DFT results

## NaLiGd2O4 in P2/c
r²SCAN results
calculated density: 6.14 g/cm³
formation energy ΔEcp relative to the most competing phases: 22 meV per atom
crystal binding energy relative to isolated atoms: 5.75 eV per atom

## α-dibasic lead sulfate
r²SCAN+rVV10 results
calculated density: 7.77 g/cm³
formation energy ΔEcp relative to the most competing phases: 4 meV per atom
crystal binding energy relative to isolated atoms: 4.45 eV per atom
lab value: density 7.63 g/cm³ (β, monoclinic, calculated from X-ray cell)

## orthorhombic RbLi2TaO4 in Ama2, #40
r²SCAN results
calculated density: 4.82 g/cm³
formation energy ΔEcp relative to the most competing phases: 25 meV per atom
crystal binding energy relative to isolated atoms: 5.49 eV per atom

## trigonal SrCd2I6 in P-3m1, #164
r²SCAN+rVV10 results
calculated density: 5.13 g/cm³
formation energy ΔEcp relative to the most competing phases: 31 meV per atom
crystal binding energy relative to isolated atoms: 2.57 eV per atom

## CuHg2InSe4 in I-42m
r²SCAN results
calculated density: 6.89 g/cm³
formation energy ΔEcp relative to the most competing phases: 2 meV per atom
crystal binding energy relative to isolated atoms: 2.57 eV per atom
DOS at the Fermi level: 0.01 per eV per atom

## hexagonal HfCo3BeB in P6/mmm, #191
r²SCAN results
calculated density: 9.86 g/cm³
formation energy ΔEcp relative to the most competing phases: 18 meV per atom
crystal binding energy relative to isolated atoms: 5.47 eV per atom
DOS at the Fermi level: 0.40 per eV per atom

## monoclinic Li4Ti3O8 in C2, #5
r²SCAN+U results
calculated density: 3.51 g/cm³
formation energy ΔEcp relative to the most competing phases: 44 meV per atom

## monoclinic NaTe in P21/c, #14
r²SCAN+rVV10 results
calculated density: 4.31 g/cm³
formation energy ΔEcp relative to the most competing phases: 24 meV per atom
crystal binding energy relative to isolated atoms: 2.65 eV per atom